Computed values

Q: What does r2SCAN meta-GGA give for CaZn2Ga3 (space group P6/mmm)?
A: The cell length a is 5.582 Å and the lattice parameter c is 4.134 Å.

Q: What does r2SCAN meta-GGA give for Bi substituting for Pb in Sr2PbSnO6 (space group P21/c) (1 in 4)?
A: The cell length a is 5.815 Å, the b-axis lattice constant is 5.889 Å, the lattice parameter c is 10.09 Å, the average distance from the impurity site to the 6 nearest atoms is 2.177 Å and the volume change per atom is 0.858 %.

Q: What does r2SCAN+D3(BJ) give for HfSTe (space group P3m1)?
A: The cell length a is 3.798 Å, the lattice parameter c is 31.85 Å, the ρ is 7.056 g/cm³, the mean distance to the closest neighbouring atom is 2.655 Å and the average spacing between adjacent layers is 6.370 Å.

Task: estimate the r2SCAN meta-GGA result for a C-on-O substitution in La9Al3O2 (space group P-3m1) (1-in-4 replacement).
Answer: cell length a 7.161 Å, lattice parameter c 8.812 Å, average distance from the impurity site to the 6 nearest atoms 2.537 Å and volume change per atom 1.171 %

Task: estimate the DFT (PBEsol) result for a Ga-on-Al substitution in UCoAl (space group P-62m) (1-in-9 replacement).
Answer: cell length a 6.437 Å, lattice parameter c 3.982 Å, average distance from the impurity site to the 12 nearest atoms 2.801 Å and volume change per atom -0.159 %

Task: estimate the r2SCAN meta-GGA result for an As-on-Te substitution in Hg3Se2Te (space group Cc) (1-in-6 replacement).
Answer: cell length a 7.661 Å, b-axis lattice constant 13.35 Å, lattice parameter c 7.700 Å, average distance from the impurity site to the 4 nearest atoms 2.565 Å and volume change per atom -1.441 %

Task: estimate the r2SCAN+rVV10 result for Sn substituting for Ge in GeF2 (space group P212121) (12.5% Sn).
Answer: cell length a 4.531 Å, b-axis lattice constant 5.132 Å, lattice parameter c 8.011 Å, average distance from the impurity site to the 2 nearest atoms 2.152 Å and volume change per atom 1.810 %

Task: estimate the r2SCAN meta-GGA result for Sc4C2SbP (space group P-6m2).
Answer: cell length a 3.419 Å and lattice parameter c 13.40 Å

Task: estimate the r2SCAN meta-GGA result for TiPd14Sn (space group P4/mmm).
Answer: cell length a 5.582 Å and lattice parameter c 7.784 Å

Task: estimate the r2SCAN meta-GGA result for SnSTe (space group Imma).
Answer: cell length a 7.588 Å, b-axis lattice constant 8.367 Å and lattice parameter c 10.81 Å

Task: estimate the r2SCAN meta-GGA result for La3AuZn2 (space group P4/mmm).
Answer: cell length a 3.774 Å, lattice parameter c 11.18 Å, ρ 7.763 g/cm³, mean distance to the closest neighbouring atom 3.240 Å and smallest interatomic separation 3.217 Å

Q: What does r2SCAN+rVV10 give for CdMn2Br6 (space group C2/m)?
A: The cell length a is 16.86 Å, the b-axis lattice constant is 3.890 Å, the lattice parameter c is 7.737 Å, the ρ is 4.705 g/cm³, the mean distance to the closest neighbouring atom is 2.700 Å and the lattice parameter β (conventional cell) is 102.5 degrees.

Task: estimate the r2SCAN meta-GGA result for P substituting for N in MgHN (space group Ama2) (1 in 16).
Answer: cell length a 5.578 Å, b-axis lattice constant 4.650 Å, lattice parameter c 4.613 Å, average distance from the dopant site to its nearest neighbor 1.420 Å and volume change per atom 4.352 %

Task: estimate the r2SCAN meta-GGA result for Al substituting for Ge in ScGe (space group C2/c) (1 in 14).
Answer: cell length a 4.029 Å, b-axis lattice constant 10.10 Å, lattice parameter c 3.770 Å, average distance from the impurity site to the 9 nearest atoms 2.814 Å and volume change per atom 0.662 %

Task: estimate the r2SCAN meta-GGA result for an Al-on-Nb substitution in Nb3S4 (space group P63/m) (1-in-12 replacement).
Answer: cell length a 9.626 Å, lattice parameter c 3.412 Å, average distance from the impurity site to the 8 nearest atoms 2.660 Å and volume change per atom 1.091 %

Task: estimate the DFT (PBEsol) result for a Ba-on-Sr substitution in Sr2Mg5In3 (space group C222) (1-in-6 replacement).
Answer: cell length a 6.516 Å, b-axis lattice constant 6.542 Å, lattice parameter c 13.24 Å, average distance from the impurity site to the 16 nearest atoms 3.809 Å and volume change per atom 0.962 %